Simulation summary

## SiGeC₂ (#115)
GFN1-xTB (tight binding) results
cell volume per atom: 11.8 A^3/atom

## InGaN₂ (#160), neutral indium vacancy (V_In), 28-atom simulation cell, with respect to the elemental phases
r2SCAN+D4 results
E_f: 6.20 eV